Computed values

| formula | symmetry | case | theory | result |
|---|---|---|---|---|
| NiWMo2 | Cmm2 | +1.6% uniaxial strain along [100] | PBEsol | longest distance from Ni to its first shell of neighbours 3.270 Å; mean transverse strain -0.639 % |
| CoNi2Si6 | Immm | +1.5% biaxial strain in the (001) plane | PBEsol | longest distance from Ni to its first shell of neighbours 2.345 Å; strain normal to the (001) plane -1.030 % |